Computed values

crystal	symmetry	case	method	result
rhombohedral Mo3CP2	R32	-	GGA-PBEsol	lattice constant a 5.402 Å; lattice constant c 9.139 Å
orthorhombic InAl2As2Sb	Imm2	-	GGA-PBEsol	lattice constant a 4.208 Å; lattice constant b 4.232 Å; lattice constant c 17.82 Å; density 4.609 g/cm³; mean distance to the nearest neighbour 2.539 Å; shortest distance between two atoms 2.487 Å
trigonal Ta2VN3	P3	-	GGA-PBE	lattice constant a 5.140 Å; lattice constant c 5.715 Å
Pt2AgZn	P4/mmm	Mg substituting for Ag, 1 in 8	GGA-PBE	lattice constant a 2.866 Å; lattice constant c 7.571 Å; mean distance from the doped site to its 12 nearest neighbours 2.872 Å; change in volume per atom -0.243 %